Computed values

* NiAl (space group Pm3̄m, cubic), step edge parallel to [11̄0] between (110) terraces, unreconstructed, one layer high, from the vicinal (5 5 -1) surface with terraces 14.3 Å wide, lowest-energy edge termination in PBEsol at midway chemical potentials, whose least coordinated atom is Al with 7 neighbours, with 0.5 more Al atoms per period than the crystal and its terraces would have: r²SCAN+rVV10 on rescaled PBEsol geometries (remark: this method missed its lab check) step energy per repeat unit at the midpoint of the pure-element chemical potential limits 487 meV, step formation energy β per unit length (chemical potentials halfway between the elemental limits) 120.6 meV/Å, step formation energy per period in the Ni-rich limit (μ_Ni of pure Ni) 832 meV, step formation energy per period in the Al-rich limit (μ_Al of pure Al) 143 meV
* SiO₂/Si₀.₇₅Ge₀.₂₅(110) stack with the Si₀.₇₅Ge₀.₂₅ coherently strained to silicon, Ge atom (bonded to 3 Si at 2.42 to 2.69 Å and 1 Ge at 2.48 Å; 2.0 Å from the defect's centre; 6.2 Å into the Si0.75Ge0.25 from the interface) at a Si vacancy (charge -1; spin moment 1 μB; 4.5 Å into the Si0.75Ge0.25 from the interface) in a stack: PBEsol ΔSCF on HSE06 geometries (remark: atoms' shifts narrowly missed their lab check; one small model of the interface) Ge 2p initial-state shift with respect to the average binding energy in the interior of the Si₀.₇₅Ge₀.₂₅ without the defect -0.12 eV, contribution of final-state effects to the germanium 2p XPS peak shift from the mean position inside the Si₀.₇₅Ge₀.₂₅ without the defect -0.16 eV
* PtCl₂(CO)* on Si-terminated PtSi(011) (setting with b < a < c): RPBE//rev-vdW-DF2 (remark: the same calculation in rev-vdW-DF2 missed its lab check) E_form (ref. Pt(s), CH₄(g), H₂O(g), HCl(g), H₂(g)) 0.52 eV
* amorphous In-Ga-Zn oxide (In:Ga:Zn = 3:2:1), In atom (bonded to 6 O at 2.10 to 2.27 Å), defect-free, quenched sample 1: HSE06 on r²SCAN geometries (remark: such values missed their lab check, which had only other elements; a learned potential made the glass) ¹¹⁵In NMR quadrupolar coupling parameter C_Q 149 MHz
* single Cl-for-O substitution in an amorphous oxide with cation composition In:Ga:Zn = 3:1:1, mean over sites, Fermi level at the conduction band minimum, against ½Cl2 and ½O2: HSE06 (relaxed in HSE06) (remark: a learned potential made the glass; not checked against measurements; the sites that gave a value needn't be typical; some sites trap no further electrons; some of its traps are shallow in r2SCAN, and may ionise in a larger cell) formation energy in charge state -1 3.25 eV
* Ga(OH)₂(H₂O)-OSn(OH)₃ + H₃PO₄ reaction in water (Ga-O cleavage, cluster model of In, Ga, Zn or Sn oxide, e.g. IGZO, ITO), 3 further explicit waters, etchant at 1 mol/L, a path on which the metal first binds the new group: B3LYP-D4/C-PCM (remark: this method missed its lab check; rough, as its top isn't a saddle; the metal has fewer neighbors than in many solids, so may react far more easily than its film; the metal may hold too few waters; ωB97M-V's barriers on metals are below measured ones; forms with a further bridge, which can be much lower, were left out) increase in Gibbs energy at 25 °C across the pair of points setting the barrier in ωB97M-V 33.6 kJ/mol
* an isolated pair of neutral Te and Bi atoms, lowest electronic state found, spin-unrestricted: scalar-relativistic r²SCAN expectation value of the total spin-squared operator S² at r = 0.9 Å 0.76, expectation value of the total spin-squared operator S² at r = 1 Å 0.77, expectation value of the total spin-squared operator S² at r = 1.1 Å 0.76, expectation value of the total spin-squared operator S² at r = 1.2 Å 0.76, expectation value of the total spin-squared operator S² at r = 1.3 Å 0.76, expectation value of the total spin-squared operator S² at r = 1.4 Å 0.76
* Al(tBu)3 adsorbed on bare Cu(111), coverage 0.67 per nm², intact: r²SCAN+rVV10 shortest adsorbate–surface H–Cu distance 2.01 angstrom, largest adsorption-induced change in Al-C bond length 0.025 angstrom, largest adsorption-induced change in C-H bond length 0.014 angstrom
* methylated amorphous SiO2 (a model of SiOCH), with 2.8 Si-CH3 and 1.4 OH per nm², reaction O-H* + Ta(NtBu)(NMe2)3 → O-Ta(NtBu)(NMe2)2* + HNMe2 (Ta(NtBu)(NMe2)3 = (tert-butylimido)tris(dimethylamido)tantalum) at a full inhibitor layer of (dimethylamino)trimethylsilane (bound by SiMe3(NMe2) + H* → SiC3H9* + C2H7N; 0.7 per nm²), 1.45 nm² cell: ωB97M-V//r²SCAN+rVV10 (remark: not checked against measurements; one patch of a glass that a learned potential made; the slab may have a lower form) E_TS relative to the separated reactants -0.35 eV, activation energy from the adsorbed state 0.72 eV, ΔE_rxn (separated reactants → adsorbed products) -1.53 eV, overall energy change of reaction from isolated reactants to isolated products -0.89 eV
* gas-phase reaction ZnH(SiH3) → Zn(SiH3) + H: PBE0-D3(BJ) bond dissociation enthalpy at 298 K 302.7 kJ/mol, reaction entropy at 298 K and 1 bar 119 J/(mol K)
* HF-assisted hydrolysis of the Si-Cl bond of Si(SiH₃)₃-Cl (cluster model of halogen-etched Si) in water, 3 further explicit waters, etchant at 1 mol/L, associative path: PBE0-D3(BJ)/SMD//B3LYP-D4 (remark: this method missed its lab check) complexation free energy at 25 °C (reactant complex minus separated reactants) 31.4 kJ/mol, ΔG(INT) vs. separated reactants (adduct, 25 °C) 35.1 kJ/mol, free energy of the second transition state (Si–Cl bond breaking and hydrogen transfer) with respect to the isolated reactants at 25 °C 37.2 kJ/mol, ΔG of the product complex vs. separated reactants (25 °C) 18.0 kJ/mol
* a free-standing (110) film of 6 cation layers cut from tetragonal (P42/nmc) ZrO2, indexed on a 3.6 × 3.6 × 5.2 Å cell, with 3 H2O taken up on each face per 26 Å² cell: one-shot HSE06 on r²SCAN+rVV10 orbitals and geometries (remark: this method missed its lab check; some molecules are loosely bound and turn easily; sensitive to the arrangement of H; the k-mesh can miss a band edge) ionisation potential from the bulk valence band maximum averaged over the two faces 6.90 eV